Calculated properties

formula & symmetry & system & functional & remark & result \\
\hline
gas-phase dissociative ionization e⁻ + AlCl2(NEt2) → AlCl(NEt2) + Cl⁺ + 2 e⁻ & - & - & CCSD(T)//ωB97X-D3(BJ) & not checked against measurements & thermodynamic threshold (T = 0 K) 18.02 eV \\
Cl_O in amorphous Ga-Zn oxide (Ga:Zn = 1:2) & - & fourfold O site in the pristine host, with Ga at 1.85 Å and Zn at 1.97, 2.02 and 2.12 Å & HISS & a learned potential made the glass; not checked against measurements; one site in one model & Fermi level, counted upwards from the conduction band minimum, at which the ion takes two electrons and parts into a neutral O vacancy and a distant ion (charge +1) -0.35 eV \\
bare NiAl(110) & - & ordered monolayer of the phosphonic acid C11H26NO3P (R-PO(OH)2 → RPO3H* + ½ H2, R = 11-aminoundecyl), 3.46 molecules per nm², 2 per cell & rev-vdW-DF2 & this kind of calculation missed its lab check & z$_{max}$(molecules) − z$_{max}$(uncoated surface), excluding H atoms 13.3 Å \\
gaseous V(NCO)4 & - & name: tetrakis(isocyanato)vanadium & binary-encounter-Bethe (BEB) theory on G0W0 levels//ωB97X-D3(BJ) & not checked against measurements & total electron-impact ionization cross section at 10 eV 0.0188 Å²; total electron-impact ionization cross section at 12 eV 0.260 Å²; total electron-impact ionization cross section at 15 eV 1.79 Å²; total electron-impact ionization cross section at 20 eV 5.53 Å²; total electron-impact ionization cross section at 30 eV 12.2 Å²; total electron-impact ionization cross section at 50 eV 18.7 Å² \\
cubic NiSi$_{2}$ & Fm-3m & random substitution of silicon by chlorine, 5.8 defects per 100 lattice sites, i.e. 9% of the Si sublattice & r2SCAN on PBEsol geometries & many defects may have changed form on relaxing & estimated relative weight of Ni states in the Fermi-level PDOS 66 %; estimated relative weight of Si states in the Fermi-level PDOS 31 %; estimated relative weight of Cl states in the Fermi-level PDOS 4 % \\
amorphous In-Ga-Zn oxide (In:Ga:Zn = 2:1:3) & - & O atom (bonded to 1 In and 2 Ga; 3.34 Å from the defect) at interstitial H (charge -1; as a hydroxyl; nearest metals Zn at 2.3 Å, Zn at 2.4 Å, Ga at 2.7 Å, Zn at 2.9 Å and Ga at 3.0 Å) & r2SCAN & not checked against measurements; a learned potential made the glass; it may ionize in a larger cell; metals trap two of the electrons, and in HSE06 such forms are almost never as stable as charge +1; without the cell's charged background, about 0.2 eV higher per unit of positive charge; with the core hole its sign may differ & O 1s binding energy shift in the initial-state approximation, relative to the O mean in the pristine film -0.08 eV; O 1s binding energy shift without final-state effects, relative to the same atom in the absence of the defect -0.14 eV \\
amorphous In-Ga-Zn oxide (In:Ga:Zn = 1:4:1) & - & Zn atom (bonded to 5 O; to 4 O without the defect; 2.73 Å from the defect) at interstitial H (charge -1; as a hydroxyl; nearest metals Ga at 2.5 Å, Zn at 2.5 Å, Ga at 2.5 Å, Ga at 2.5 Å and Ga at 2.7 Å) & r2SCAN & such values missed their lab check; a learned potential made the glass; metals trap two of the electrons, and in HSE06 such forms are almost never as stable as charge +1; includes a lasting rearrangement of the glass; the sign means little, as η is near 1 & ⁶⁷Zn C_Q 25.1 MHz; electric-field-gradient (EFG) asymmetry η 0.96 \\
hexagonal VSi$_{2}$ & P6$_{2}$22 & interstitial He (He$_\text{i}$) diffusion & RPBE on rescaled r2SCAN geometries & not checked against measurements; reaching this path from the most stable site may cost more & 3D migration energy barrier E$_{m}$ without zero-point correction 0.30 eV; 3D diffusion barrier with r2SCAN zero-point correction 0.27 eV \\
alpha-quartz SiO$_{2}$ & - & C$_\text{Si}$-Zr$_\text{Si}$ pair, charge -1, spin 1/2, about C1 symmetry, nucleus: O with 1 C at 1.31 Å and 1 Zr at 2.00 Å, 1.31 Å from the atom with the most spin & PBEsol on HSE06 geometries & a lower, rearranged state exists & a$_{iso}$(¹⁷O) -68.4 MHz; anisotropic ¹⁷O hyperfine coupling constant b (A∥ = a + 2b) -16.1 MHz; ¹⁷O NQCC -7.14 MHz; Voronoi atomic spin population ρ 0.102 electrons \\
orthorhombic ordered Mg$_{0.5}$Zn$_{0.5}$O & Pmc2$_{1}$ & B$_\text{O}$, ordered alloy, substitution at a 2a site surrounded by 2 magnesium and 2 zinc atoms on average 1.98 Å away, atoms exchanged with the pure elemental phases & HSE06 & not checked against measurements & defect formation energy E^f for a mid-gap Fermi level 4.36 eV; defect charge state q (E$_{F}$ at midgap) 3 e; defect formation energy of the +3 charge state for E$_{F}$ at the valence band edge -1.44 eV; defect formation energy of the +2 charge state for E$_{F}$ at the valence band edge 1.30 eV; defect formation energy of the +1 charge state for E$_{F}$ at the valence band edge 4.13 eV \\
protonolysis reaction GaH(C$_{2}$H$_{5}$)$_{2}$(g) + H$_{2}$(g) → GaH$_{2}$(C$_{2}$H$_{5}$)(g) + C$_{2}$H$_{6}$(g) & - & - & transition-state theory with Eckart tunneling on r2SCAN-D4//ωB97X-D3(BJ) & the same calculation in ωB97M-V missed its lab check on rates & log10 k at 100 °C (high-pressure limit, k in cm³ molecule⁻¹ s⁻¹) -26.7; log10 k at 200 °C (high-pressure limit, k in cm³ molecule⁻¹ s⁻¹) -23.8; log10 k at 300 °C (high-pressure limit, k in cm³ molecule⁻¹ s⁻¹) -21.9; log10 k at 400 °C (high-pressure limit, k in cm³ molecule⁻¹ s⁻¹) -20.4 \\
CoCp(CO)2 adsorbed on Co/Si-terminated CoSi(100) precovered with 14.1 Si per nm² & - & simulation cell of 1.56 nm² in the surface plane & rev-vdW-DF2 & this method missed its lab check on clean surfaces; the surface itself rearranges & energy of adsorption (negative = exothermic) -1.27 eV; change in adsorption energy relative to the clean surface (positive = weaker binding) 0.96 eV \\
β-Si$_{3}$N$_{4}$(0001) with NH$_{2}$ and NH coverages of 6.0 and 6.0 nm⁻² & - & band of the rock of NH2 bonded to Si (the higher in wavenumber of 2 such; 2 modes per cell) at the reacting site after the step Ru(chd)(CO)3 → Ru(chd)(CO)2* + CO (chd = 1,3-cyclohexadiene), lateral cell size 1.5 nm² & r2SCAN+rVV10 & not checked against measurements; the product may have lower forms; less sure, as it couples to atoms that were held & absolute IR intensity A per cell (E-field perpendicular to the surface) 1.0 km/mol \\
amorphous oxide with a metal composition of In:Ga:Zn = 3:1:1 & - & O atom (neighbours Ga at 1.87 Å (which has 4 O), In at 2.18 Å (5 O), In at 2.26 Å (3 O), In at 2.34 Å (6 O); 2.45 Å from the defect) at an O vacancy (charge 0; the missing O was bonded to 2 In and 1 Ga; nearest metals In at 1.4 Å, Ga at 1.8 Å, In at 2.9 Å, In at 3.3 Å and Zn at 3.5 Å) & LAK ΔSCF on r2SCAN geometries & not checked against measurements; a learned potential made the glass; includes a lasting rearrangement of the glass & E$_{B}$(O 1s) − ⟨E$_{B}$(O 1s, defect-free film)⟩ 0.61 eV \\
the reaction Zr(CH3O)(CH3)* → Zr(CH3)* + CH3O* on Si-terminated ZrSi2(021) (axes c < a < b) & - & - & harmonic transition-state theory on rev-vdW-DF2 & this method missed its lab check on barriers; the barrier may be too low, as DFT didn't follow the whole path & log10 of the forward rate constant in s⁻¹ at 200 °C 2.7; log10 of the forward rate constant in s⁻¹ at 300 °C 4.5; log10 of the forward rate constant in s⁻¹ at 400 °C 5.8; log10 of the site-normalized backward rate constant in s⁻¹ at unit coverages, 300 °C 5.2 \\
amorphous oxide with a metal composition of In:Ga:Zn = 2:3:1 & - & Ga atom (bonded to 4 O; 2.54 Å from the defect) at interstitial H (charge +1; as a hydroxyl; nearest metals Ga at 2.5 Å, In at 2.6 Å, Ga at 2.7 Å, In at 2.9 Å and Ga at 2.9 Å) & LAK on r2SCAN geometries & such values missed their lab check; a learned potential made the glass & C_Q(⁷¹Ga) 16.6 MHz \\
a-InGaZnO$_{4}$ with 6.9 surface OH sites per nm² & - & band of the O-H stretch of hydrogen-bonded OH bonded to Ga and In (one mode per cell) at the reacting site before the step O-SiH2(NHtBu)* + H2O → O-SiH2(OH)* + tBuNH2 (earlier: SiH2(NHtBu)2 binds at O-H and loses NHtBu as tBuNH2), lateral cell size 1.2 nm² & r2SCAN+rVV10 & one small patch, and a learned potential made the glass & mean length of the bonds involved in the stretch 0.991 Å; Cartesian interatomic force constant along the bond 36.2 eV/Å²; length of the H···N hydrogen bond 1.88 Å \\
short-circuited capacitor of tetragonal P4mm KNbO$_{3}$(001) with VN(001) electrodes & - & 16 cation planes thick, ending in NbO2 below and KO above, rock-salt VN strained to fit the film, started as one domain, polarized toward the top interface, polarity named as it started, planes counted from the interface that the polarization points away from & r2SCAN+rVV10 & not checked against measurements; the film split into two opposed domains, so its polarization and field are only means & DOS(E$_{F}$) of cation plane 13 0.57 per eV per cation; DOS(E$_{F}$) of cation plane 14 0.0048 per eV per cation; DOS(E$_{F}$) of cation plane 15 0.34 per eV per cation; DOS(E$_{F}$) of cation plane 16 0.021 per eV per cation \\
Ru(CH3CH(CH2)CH3)Cl3* → RuCl3* + CH3CH(CH2)CH3* on the Al/Ru-terminated RuAl(110) surface & - & - & optB88-vdW//rev-vdW-DF2 & this method puts whole depositions too far uphill & reaction energy at infinite separation of the adsorbed species 0.51 eV \\
P42/nmc-phase HfO$_{2}$ whose cation sites are 18.8% Pr and whose O sites are 4.69% vacant, the vacancies compensating the dopant & - & unstressed, disorder represented by a single Hf$_{26}$Pr$_{6}$O$_{61}$ quasirandom cell & LDA & the same calculation in r2SCAN+rVV10 missed its lab check; the tetragonal cell is distorted, and is tetragonal only on average; nearer to cubic than to tetragonal & average clamped static dielectric constant 28.4; smallest principal static relative permittivity, strain-clamped 24.1; middle principal static relative permittivity at fixed strain 28.0; ε$_{max}$^S (static, largest principal value) 33.1 \\
α-AlF3(01-12) at its fivefold site & - & ligand transfer F* + Al(C2H5)3 → C2H5* + AlF(C2H5)2, which hands C2H5 to a top Al atom (originally bonded to 5 F), 1.92 nm² cell & ωB97M-V//r2SCAN+rVV10 & not checked against measurements; the product has a lower form & overall reaction energy, separated reactants to separated products 0.97 eV; product desorption energy 2.40 eV \\
antipolar orthorhombic (Pbca) Hf0.5Zr0.5O2 with Sc on 6.25% of the cation sites and P on 6.25% of the cation sites & - & stress-free, one quasi-random Hf14Zr14Sc2P2O64 cell & r2SCAN+rVV10 & not checked against measurements & shortest cell edge in the pseudocubic setting 5.035 Å; intermediate pseudocubic lattice parameter 5.082 Å; length of the longest pseudocubic cell edge 5.209 Å \\
gas-phase dissociative electron attachment e⁻ + NbCl4(OiPr) → NbCl3(OiPr)⁻ + Cl & - & - & B2GP-PLYP-D3(BJ)//ωB97X-D3(BJ) & not checked against measurements & thermodynamic threshold (T = 0 K) 1.65 eV \\
gaseous SbMe2(NEt2) & - & name: (diethylamido)dimethylantimony & ωB97X-D3(BJ) & - & net Hirshfeld charge on the Sb atom 0.33 e; least positive Hirshfeld charge on one methyl ligand -0.10 e; highest signed partial charge on one Me ligand (Hirshfeld partitioning) -0.09 e; net charge on the diethylamido moiety from Hirshfeld population analysis -0.15 e \\